| formula | space group | system | theory | result |
|---|---|---|---|---|
| TaSi2C3 | No. 156 | +1% biaxial strain in the (0001) plane | DFT-PBEsol | calculated electronic band gap 0.00 eV |
| Nb2VRu3Si3 | No. 38 | - | optB88-vdW | N(E) within ~0.2 eV of EF 0.826 states/eV per atom |
| Mo2Ni | No. 164 | - | DFT-PBEsol | ρλ figure of merit for basal-plane transport 4.759 10⁻¹⁶ Ω m²; ρ0 × λ (∥ c) 12.75 10⁻¹⁶ Ω m² |
| BiSb | No. 123 | started as Pm | PET-OMat-S (machine-learned potential) | ΔE relative to P4/mmm 0.00 meV atom⁻¹ |